| Compound | Symmetry | Case | Method | Remark | Result |
|---|---|---|---|---|---|
| tetragonal LaYIn6 | P4/mmm | K atom occupying a La lattice site (K_La), 1 in 4 | HSE06 hybrid DFT | - | average DOS within approximately ±0.4 eV of the Fermi level 0.406 states/eV per atom |
| L12 Ni3Sn | Pm-3m | Rh substituting for Sn, 1 in 8 | r2SCAN meta-GGA | - | average DOS within approximately ±0.4 eV of the Fermi level 1.012 states/eV per atom |
| orthorhombic Hf3Nb6Al5Hg | Pmc21 | far pair | HSE06 hybrid DFT | - | average DOS within approximately ±0.4 eV of the Fermi level 0.567 states/eV per atom |
| BaIrGa2 | P63/mmc | Zn substituting for Ga, 1 in 16 | HSE06 hybrid DFT | - | average DOS within approximately ±0.4 eV of the Fermi level 0.529 states/eV per atom |
| hexagonal Co5Ge3 | P63/mcm | - | r²SCAN+rVV10 | - | average DOS within approximately ±0.4 eV of the Fermi level 0.652 states/eV per atom; spin polarization near EF -50.28 %; maximum atom-resolved spin moment 1.257 μB |
| triclinic SnSi5C2Ge4 | P1 | neutral vacancy on the C sublattice (V_C) (next to 3 Si and 1 Sn), 24-atom cell | DFT (PBEsol) | doubtful: it relaxed to a cell whose proportions differ from the given one's by over 8% | average DOS within approximately ±0.4 eV of the Fermi level 0.286 states/eV per atom |
| tetragonal In2AlTe4 | I-42m | Bi atom occupying an In lattice site (Bi_In), 1 in 8 | r²SCAN-L | - | average DOS within approximately ±0.4 eV of the Fermi level 0.248 states/eV per atom |
| trigonal LaRhIn | P31m | neutral Rh-on-In antisite (Rh_In), 27-atom cell | HSE06 hybrid DFT | - | average DOS within approximately ±0.4 eV of the Fermi level 0.586 states/eV per atom |
| IrO2 | P42/mnm | Sr substituting for Ir, 1 in 8 | LDA+U | - | average DOS within approximately ±0.4 eV of the Fermi level 0.552 states/eV per atom |
| orthorhombic Zn4InPbSi2As8 | Amm2 | - | TASK | - | average DOS within approximately ±0.4 eV of the Fermi level 0.284 states/eV per atom |
| VSnS3Te | P3m1 | neutral S-on-Sn antisite, 24-atom cell | r²SCAN+D3(BJ) | - | average DOS within approximately ±0.4 eV of the Fermi level 0.339 states/eV per atom; spin polarization near EF 72.57 %; net magnetic moment of the simulation cell (spin only) 4.701 μB; maximum atom-resolved spin moment 1.434 μB |
| cubic RhPd3 | Pm-3m | neutral H in an interstitial position (H_i), 32-atom cell | r²SCAN+SOC | - | average DOS within approximately ±0.4 eV of the Fermi level 1.523 states/eV per atom |
| CdSe | Fm-3m | Sn substituting for Se, 1 in 16 | TM | doubtful: the average over energy may be far from the value at the Fermi level itself, and can even change the other way | average DOS within approximately ±0.4 eV of the Fermi level 0.272 states/eV per atom |
| WC-type NbN | P-6m2 | - | HSE06 hybrid DFT | - | average DOS within approximately ±0.4 eV of the Fermi level 0.050 states/eV per atom |
| tetragonal Y3TiGa12 | P4/mmm | neutral vacancy on the Ga sublattice (V_Ga) (site 2 of 5), 32-atom cell | HISS | - | average DOS within approximately ±0.4 eV of the Fermi level 0.306 states/eV per atom |
| monoclinic Ir2Ga | P2/m | Rh atom occupying an Ir lattice site (Rh_Ir) (next to 6 Ga and 7 Ir), 1 in 16 | r²SCAN+rVV10 | - | average DOS within approximately ±0.4 eV of the Fermi level 0.516 states/eV per atom |
| cubic Pd3Cd | Pm-3m | - | BLYP | - | average DOS within approximately ±0.4 eV of the Fermi level 0.868 states/eV per atom |
| rhombohedral PtTe | R-3m | Mo atom occupying a Pt lattice site (Mo_Pt), 1 in 14 | r²SCAN+rVV10 | - | average DOS within approximately ±0.4 eV of the Fermi level 0.446 states/eV per atom |
| orthorhombic Nb13Rh3 | Amm2 | Ag atom occupying a Rh lattice site (Ag_Rh) (next to 12 Nb and 2 Rh), 1 in 6 | DFT (PBEsol) | - | average DOS within approximately ±0.4 eV of the Fermi level 0.841 states/eV per atom |
| rhombohedral Ba2PtSi | R3m | neutral Pt-on-Si antisite (Pt_Si), 28-atom cell | HSE06 hybrid DFT | - | average DOS within approximately ±0.4 eV of the Fermi level 0.655 states/eV per atom |
| PdNi4In | F-43m | - | SCAN | - | average DOS within approximately ±0.4 eV of the Fermi level 1.065 states/eV per atom |
| hexagonal TiMo3N4 | P63/mmc | S atom occupying a N lattice site (S_N) (next to 6 Mo), 1 in 16 | HSE12s | - | average DOS within approximately ±0.4 eV of the Fermi level 0.440 states/eV per atom |
| Sn4Si4C3Ge5 | P1 | Sb substituting for Si (site 1 of 4), 1 in 8 | r2SCAN meta-GGA | - | average DOS within approximately ±0.4 eV of the Fermi level 0.092 states/eV per atom |
| Zr3AlCN | P-3m1 | Ta substituting for Zr (next to 3 C), 1 in 18 | HSEsol | - | average DOS within approximately ±0.4 eV of the Fermi level 0.298 states/eV per atom |